Computed values

3C-silicon carbide (#216), W_C defect, net charge +2, off-centre W in the optimised geometry by HSE06 hybrid DFT (remark: from a small supercell, whose images affect the defect strongly) → distance from W to Si (the 3 nearest Si among the neighbors of W and of its starting site) 2.26 Å, stretching force constant between W and Si (the 3 nearest Si among the neighbors of W and of its starting site) 20.1 eV/Å², distance from W to C (the 3 nearest C among the neighbors of W and of its starting site) 2.34 Å, stretching force constant between W and C (the 3 nearest C among the neighbors of W and of its starting site) 5.6 eV/Å², distance from W to Si (the 4th nearest Si among the neighbors of W and of its starting site) 2.68 Å, stretching force constant between W and Si (the 4th nearest Si among the neighbors of W and of its starting site) 4.6 eV/Å²
gaseous BO, name: boron monoxide by ωB97X-D3(BJ) → Hirshfeld charge on the B atom 0.34 e, Hirshfeld charge on the O atom -0.34 e, Hirshfeld spin population on the B atom 0.99, Hirshfeld spin population on the O atom 0.01
wz-AlN:Mg,Zr with 25% Mg and 25% Zr as percentages of all cation sites, fully relaxed, single Al₂₄Mg₁₂Zr₁₂N₄₈ SQS by r²SCAN+rVV10 → mean Bader charge of Al 2.49 e, mean Bader charge of Mg 1.70 e, mean Bader charge of Zr 2.29 e, mean Bader charge of N -2.24 e
purple plague (#225), Fᵢ defect, in equilibrium with HF and H₂ at 1 bar each, compound phases excluded by PBEsol on rescaled r²SCAN geometries (remark: not checked against measurements) → log10 of the solubility in F atoms per host atom (100 °C) -18.4, log10 of the solubility in F atoms per host atom (400 °C) -11.7, log10 of the solubility in F atoms per host atom (800 °C) -8.5